Task: estimate the DFT-PBEsol result for a missing Y atom next to a N interstitial (v<sub>Y</sub>–N<sub>i</sub>) in YSi in Cmcm (in a hole beside the vacant site) (remark: not checked against measurements; probably only metastable against splitting into two defects).
Answer: defect formation energy relative to the lowest-energy N site at the Y-rich limit where a native defect becomes spontaneous 5.42 eV, defect formation energy relative to the lowest-energy N site at the Si-rich limit where a native defect becomes spontaneous 1.27 eV and formation energy above that of the most favorable N site, for chemical potentials at the middle of their allowed range 3.07 eV